Calculated properties

formula & space group & case & method & remark & result \\
\hline
L10 FePt & P4/mmm & (110) surface, 7.6 Å film & WC & doubtful & spin polarisation near the Fermi level -56.31 % \\
Au1 Ni1 & #12 & (001) face, film thickness 4.3 Å & CHGNet 0.3.0 (machine-learned potential) & - & surface energy σ 0.9 J/m² \\
Mo2 S1 Se2 Te1 & - & 2D form & GGA-PBE & - & mixing energy relative to isostructural MoSeTe and MoSeS sheets 24.71 meV/atom \\
Ta2W2Mo & Cm & (010) surface, 9.0 Å film & LDA+SOC & - & work function φ 4.9 eV \\